wurtzite GaN (P63mc), Si on Ga's site, charge +1; GGA-PBEsol; d_Si–N (4 nearest N) 1.79 angstrom; Si–N bond-stretching force constant (4 nearest N neighbours) 10.9 eV/Å²